We ran PBEsol on theta-Al2O3 in C2/m, No. 12 (+4.5% uniaxial strain along [010], other dimensions held) and found that its calculated direct band gap is 4.093 eV. In the lab, unstrained Al2O3 (α, R-3c) shows a band gap of 8.8 eV (300 K).

When W2MoO9 in Cmmm, No. 65 is calculated with PBEsol, the atomic volume is 15.0 Å³ per atom.

When NaScF4 in R-3m, No. 166 is calculated with rSCAN, the E_form is -3.83 eV per atom.

We ran PBEsol on GeSi2C2Sn in Imm2, No. 44 (remark: doubtful: it includes the strain energy of another functional's geometry) and found that its E_form is 0.34 eV per atom.

When PdWS4 in Imma, No. 74 is calculated with PBEsol, the atomic volume is 19.3 Å³ per atom.

When HfMoN2 in Pmm2, No. 25 is calculated with PBEsol, the D_calc is 11.78 g/cc, the mean nearest-neighbour distance is 2.197 Å, the lattice parameter a is 2.851 Å, the b lattice parameter is 2.942 Å, the c-axis length is 5.084 Å and the average of the 6 shortest interatomic distances from the Hf site is 2.234 Å.

When Ni4MnFe3 in I4/mmm, No. 139 is calculated with PBEsol (remark: doubtful: it includes the strain energy of another functional's geometry), the E_form is 0.01 eV per atom.

We ran PBE+U on V4MnO10 in C2/m, No. 12 and found that its E_form is -2.31 eV per atom.

When Ni2Cu3Al3 in P-6m2 is calculated with MACE-MPA-0 (machine-learned potential) (remark: without LO-TO splitting), the highest Γ-point phonon frequency is 361 cm^-1.

We ran PET-OMat-S (machine-learned potential) on Sc3InGaN5 in Cm, No. 8 (+1.2% biaxial strain in the (001) plane) and found that its atomic volume is 11.7 Å³ per atom.

When HfZr2N3 in P2/m, No. 10 (-1.5% biaxial strain in the (001) plane) is calculated with r2SCAN, the N(E) within ~0.4 eV of EF is 0.294 states/eV per atom, the strain energy per atom is 7.942 meV atom⁻¹ and the half-trace of the in-plane stress tensor (compression negative) is -7.218 GPa.

When NiAs-type TiAs in P63/mmc, No. 194 is calculated with PBE, the bulk resistivity × MFP, c direction is 9.283 10⁻¹⁶ Ω m².

When KV2F7 in Cmmm, No. 65 is calculated with r2SCAN, the total magnetic moment per atom is 0.00 Bohr magnetons per atom.

We ran r2SCAN on Ta2Nb2MoC5 in R-3m, No. 166 (+1% biaxial strain in the (0001) plane) and found that its N(E) within ~0.2 eV of EF is 0.399 states/eV per atom.

When CoPtGeSi in P21, No. 4 (-2.4% uniaxial strain along [100]) is calculated with PBE, the lattice parameter a is 4.762 Å, the b lattice parameter is 4.618 Å, the c-axis length is 5.076 Å, the D_calc is 10.67 g/cc, the mean nearest-neighbour distance is 2.399 Å and the smallest first-neighbour distance of platinum is 2.398 Å.

We ran PW91 on MnNiO2 in I41/amd, No. 141 and found that its N(E) within ~0.2 eV of EF is 0.608 states/eV per atom, its spin polarization ratio near the Fermi energy is 0.59 % and its largest local magnetic moment (spin contribution) is 4.069 Bohr magnetons.